{"compound": "Ge(111) with a single hydrogen atom chemisorbed on each first-layer germanium atom", "system": "etch step (*Ge)SiBr3 + H2O(g) → *GeH + SiBr3(OH)(g) (H2O breaking the last Si-Ge back bond), cell area 1.25 nm²", "method": "transition-state theory on RPBE//r2SCAN+rVV10", "remark": "r2SCAN+rVV10 missed its lab check on barriers", "base-10 logarithm of the reaction rate in s⁻¹ per unoccupied site, starting from the gaseous reactant at 1 Torr and 25 °C": -24.7, "base-10 logarithm of the reaction rate in s⁻¹ per unoccupied site, starting from the gaseous reactant at 1 Torr and 250 °C": -13.3, "base-10 logarithm of the reaction rate in s⁻¹ per unoccupied site, starting from the gaseous reactant at 1 Torr and 600 °C": -7.1}
{"compound": "otherwise clean InP(110)", "system": "reaction AsH3(g) + Cl* → AsH2* + HCl(g) (exchange with a surface group; the molecule's H atom bonds to the surface group's Cl atom, and the rest of the molecule stays on the surface) at a surface In atom, a neighbouring P bears H, 1.47 nm² cell", "method": "transition-state theory on rev-vdW-DF2//r2SCAN+rVV10", "remark": "not checked against measurements; the barrier may be largely the molecule's release from another site; the products lie above the transition state; the saddle may be that of another motion", "log₁₀ of the rate of crossing the barrier from the gas, per free site, in s⁻¹, at p = 1 Torr and T = 400 °C": -0.5, "log₁₀ of the rate of crossing the barrier from the gas, per free site, in s⁻¹, at p = 1 Torr and T = 550 °C": 0.2, "log₁₀ of the rate of crossing the barrier from the gas, per free site, in s⁻¹, at p = 1 Torr and T = 700 °C": 0.7, "log10 of the rate constant in s⁻¹ from the adsorbed state at 400 °C": 5.1, "log10 of the rate constant in s⁻¹ from the adsorbed state at 550 °C": 6.5, "log10 of the rate constant in s⁻¹ from the adsorbed state at 700 °C": 7.6}
{"compound": "OH/H-terminated Si0.5Ge0.5(100) (OH on dimer Si, H on dimer Ge, on alternate sides of the row)", "system": "etch step (*GeH)(*Si)2Si(OH) + HCl(g) → (*GeH)(*Si)SiCl(OH) + *SiH (HCl breaking the Si-Si back bond), one Si whose initial neighbour distances are O 1.66, Si 2.35, Si 2.37, Ge 2.47 Å, in a 1.22 nm² cell", "method": "transition-state theory on HSE06-D3(BJ)//r2SCAN+rVV10", "remark": "r2SCAN+rVV10 missed its lab check on barriers; a lower path may exist; one random arrangement of the alloy", "log10 of the rate per vacant site in s⁻¹ for barrier crossing from the gas phase, 1 Torr and 25 °C": -15.6, "log10 of the rate per vacant site in s⁻¹ for barrier crossing from the gas phase, 1 Torr and 250 °C": -7.7, "log10 of the rate per vacant site in s⁻¹ for barrier crossing from the gas phase, 1 Torr and 600 °C": -3.4, "log10 of the rate constant (s⁻¹) from the adsorbed state at 25 °C": -13.6, "log10 of the rate constant (s⁻¹) from the adsorbed state at 250 °C": -2.4, "log10 of the rate constant (s⁻¹) from the adsorbed state at 600 °C": 3.6}
{"compound": "amorphous Al2O3 with 7.2 F per nm²", "system": "ligand transfer F* + B(CH3)3 → CH3* + BF(CH3)2, which hands CH3 to a top Al atom (originally bonded to 2 O and 2 F), 1.11 nm² cell", "method": "transition-state theory on r2SCAN+rVV10", "remark": "this method missed its lab check on barriers; one patch of a glass that a learned potential made; the products lie above the transition state; the surface is metastable, as it has a lower form", "log10 of the rate per vacant site in s⁻¹ for barrier crossing from the gas phase, 1 Torr and 150 °C": -3.0, "log10 of the rate per vacant site in s⁻¹ for barrier crossing from the gas phase, 1 Torr and 250 °C": -2.5, "log10 of the rate per vacant site in s⁻¹ for barrier crossing from the gas phase, 1 Torr and 350 °C": -2.1, "log10 of the rate constant (s⁻¹) from the adsorbed state at 150 °C": 3.6, "log10 of the rate constant (s⁻¹) from the adsorbed state at 250 °C": 5.0, "log10 of the rate constant (s⁻¹) from the adsorbed state at 350 °C": 6.0}
{"compound": "α-cristobalite SiO2(101) with a single-silanol surface concentration of 4.9 × 10¹⁴ cm⁻²", "system": "reaction O-SiH2(NEt2)* + N2H4 → O-SiH2(NHNH2)* + HNEt2 (co-reactant's ligand exchange; following O-H* + SiH2(NEt2)2 → O-SiH2(NEt2)* + HNEt2; the grafted Si is bonded to one O of the surface), cell area 1.63 nm²", "method": "transition-state theory on RPBE//r2SCAN+rVV10", "remark": "r2SCAN+rVV10 missed its lab check on barriers; a higher saddle may lie on the way", "base-10 logarithm of the forward reaction rate (s⁻¹ per vacant site) for the gaseous reactant at 1 Torr and 100 °C": -11.0, "base-10 logarithm of the forward reaction rate (s⁻¹ per vacant site) for the gaseous reactant at 1 Torr and 200 °C": -8.8, "base-10 logarithm of the forward reaction rate (s⁻¹ per vacant site) for the gaseous reactant at 1 Torr and 300 °C": -7.3, "base-10 logarithm of the forward reaction rate (s⁻¹ per vacant site) for the gaseous reactant at 1 Torr and 400 °C": -6.2, "log10 of the rate constant (s⁻¹) for reaction from the adsorbed state at 100 °C": -3.0, "log10 of the rate constant (s⁻¹) for reaction from the adsorbed state at 200 °C": 0.0}
{"compound": "m-ZrO2(-111), clean surface", "system": "ligand transfer O* + CF4 → O-CF3* + F*, which hands F to a top Zr atom (originally bonded to 6 O), 1.33 nm² supercell", "method": "transition-state theory on ωB97M-V//r2SCAN+rVV10", "remark": "not checked against measurements", "log10 of the rate per vacant site in s⁻¹ for barrier crossing from the gas phase, 1 Torr and 150 °C": -21.3, "log10 of the rate per vacant site in s⁻¹ for barrier crossing from the gas phase, 1 Torr and 250 °C": -16.8, "log10 of the rate per vacant site in s⁻¹ for barrier crossing from the gas phase, 1 Torr and 350 °C": -13.7, "log10 of the rate constant (s⁻¹) from the adsorbed state at 150 °C": -14.7, "log10 of the rate constant (s⁻¹) from the adsorbed state at 250 °C": -9.6, "log10 of the rate constant (s⁻¹) from the adsorbed state at 350 °C": -6.1}
{"compound": "unpassivated clean InAs(110) surface", "system": "reaction PH3(g) → PH2* + H* (dissociative adsorption; PH2 goes to the In atom and H to the As atom) at two bonded surface atoms (bare In and bare As), 1.57 nm² supercell", "method": "transition-state theory on r2SCAN+rVV10", "remark": "this method missed its lab check on barriers", "log₁₀ of the rate of crossing the barrier from the gas, per free site, in s⁻¹, at p = 1 Torr and T = 400 °C": -2.4, "log₁₀ of the rate of crossing the barrier from the gas, per free site, in s⁻¹, at p = 1 Torr and T = 550 °C": -1.4, "log₁₀ of the rate of crossing the barrier from the gas, per free site, in s⁻¹, at p = 1 Torr and T = 700 °C": -0.7, "log10 of the rate constant in s⁻¹ from the adsorbed state at 400 °C": 2.6, "log10 of the rate constant in s⁻¹ from the adsorbed state at 550 °C": 4.4, "log10 of the rate constant in s⁻¹ from the adsorbed state at 700 °C": 5.6}
{"compound": "β-Si3N4(0001) with 6.0 NH2 and 6.0 NH per nm²", "system": "reaction N-SiH2(NEt2)* + NH2 → N-SiH(NH2)(NEt2)* + H (ligand's substitution by a radical; following N-H* + SiH2(NEt2)2 → N-SiH2(NEt2)* + HNEt2; the grafted Si is bonded to one NH of the surface), 1.50 nm² cell", "method": "transition-state theory on RPBE//r2SCAN+rVV10", "remark": "not checked against measurements; a barrierless path may exist; a higher saddle may lie on the way; a lower path may exist", "log₁₀ of the rate of crossing the barrier from the gas, per free site, in s⁻¹, at p = 1 Torr and T = 100 °C": -2.1, "log₁₀ of the rate of crossing the barrier from the gas, per free site, in s⁻¹, at p = 1 Torr and T = 200 °C": -1.1, "log₁₀ of the rate of crossing the barrier from the gas, per free site, in s⁻¹, at p = 1 Torr and T = 300 °C": -0.5, "log₁₀ of the rate of crossing the barrier from the gas, per free site, in s⁻¹, at p = 1 Torr and T = 400 °C": 0.0}
{"compound": "OH-terminated β-Ga2O3(010) with 5.8 terminal OH/nm² plus 5.8 bridging OH/nm²", "system": "reaction O-GaEt2* + O3 → O-GaEt(CH2CH2-OOOH)* (oxidant's insertion; following O-H* + GaEt3 → O-GaEt2* + C2H6; the grafted Ga is bonded to one O and one OH of the surface), 1.37 nm² supercell", "method": "transition-state theory on ωB97M-V//r2SCAN+rVV10", "remark": "not checked against measurements; a higher saddle may lie on the way; a lower path may exist; one determinant describes ozone poorly", "log₁₀ of the rate of crossing the barrier from the gas, per free site, in s⁻¹, at p = 1 Torr and T = 300 °C": -2.5, "log₁₀ of the rate of crossing the barrier from the gas, per free site, in s⁻¹, at p = 1 Torr and T = 400 °C": -1.8}
{"compound": "Ge(001) surface with a 2×1 surface unit cell and Cl termination", "system": "reaction SiH4(g) + Cl* → SiH3* + HCl(g) (exchange with a surface group; the two bonds swap partners) at a surface Sn atom next to Ge, 2.56 nm² supercell", "method": "transition-state theory on ωB97M-V//r2SCAN+rVV10 with a CCSD(T) cluster correction", "remark": "not checked against measurements", "log₁₀ of the rate of crossing the barrier from the gas, per free site, in s⁻¹, at p = 1 Torr and T = 300 °C": -11.2, "log₁₀ of the rate of crossing the barrier from the gas, per free site, in s⁻¹, at p = 1 Torr and T = 400 °C": -9.0, "log₁₀ of the rate of crossing the barrier from the gas, per free site, in s⁻¹, at p = 1 Torr and T = 500 °C": -7.4, "log10 of the rate constant in s⁻¹ from the adsorbed state at 300 °C": -3.3}
{"compound": "fluorinated wurtzite ZnO(0001), with 5.6 bridging F per nm²", "system": "etch step *ZnF + HF(g) → *ZnF-F + H (on 1 O), where F is shared with Zn and Zn (HF splitting its H-F bond), at a site with one Zn that starts bonded to O at 1.93, O at 1.93, O at 1.94 and F at 2.07 Å, 1.08 nm² cell", "method": "transition-state theory on HSE06-D3(BJ)//r2SCAN+rVV10", "remark": "not checked against measurements; a barrierless path may exist; the polar slab has an unscreened field", "base-10 logarithm of the reaction rate in s⁻¹ per unoccupied site, starting from the gaseous reactant at 1 Torr and 250 °C": -0.7, "base-10 logarithm of the reaction rate in s⁻¹ per unoccupied site, starting from the gaseous reactant at 1 Torr and 600 °C": 0.7, "log10 of the rate constant in s⁻¹ for reaction from the adsorbed state at 25 °C": -8.9, "log10 of the rate constant in s⁻¹ for reaction from the adsorbed state at 250 °C": 0.6, "log10 of the rate constant in s⁻¹ for reaction from the adsorbed state at 600 °C": 5.6}
{"compound": "Si(100)(2×1) with two H atoms per dimer (one on each Si)", "system": "etch step (*Si)2(*SiH)Si• + CH2F2(g) → (*Si)2(*SiH)SiF + CH2F(g) (the dangling bond taking F from CH2F2), cell area 1.18 nm²", "method": "transition-state theory on rev-vdW-DF2//r2SCAN+rVV10", "remark": "r2SCAN+rVV10 missed its lab check on barriers; semilocal DFT tends to lower or remove radicals' barriers", "base-10 logarithm of the reaction rate in s⁻¹ per unoccupied site, starting from the gaseous reactant at 1 Torr and 25 °C": -7.8, "base-10 logarithm of the reaction rate in s⁻¹ per unoccupied site, starting from the gaseous reactant at 1 Torr and 250 °C": -3.2, "base-10 logarithm of the reaction rate in s⁻¹ per unoccupied site, starting from the gaseous reactant at 1 Torr and 600 °C": -0.5, "log10 of the rate constant in s⁻¹ for reaction from the adsorbed state at 25 °C": -0.1, "log10 of the rate constant in s⁻¹ for reaction from the adsorbed state at 250 °C": 5.4}